DFT results

- clean Mo(110) surface, Mo atom (in MoO2; bonded to 2 O, and to 4 Mo of the surface) of the adsorbed product of the step MoO2Cl* → MoO2* + Cl* (earlier: MoO2Cl2 dissociates at its bond to Cl), at a coverage of 0.89/nm²: r²SCAN+rVV10 (remark: the product may have lower forms) shortest bond length Mo-O 1.93 Å, longest bond length Mo-O 2.03 Å, shortest bond length Mo-Mo (to the surface) 2.50 Å, longest bond length Mo-Mo (to the surface) 3.26 Å, height above the adsorbate-free surface's top heavy atom 1.9 Å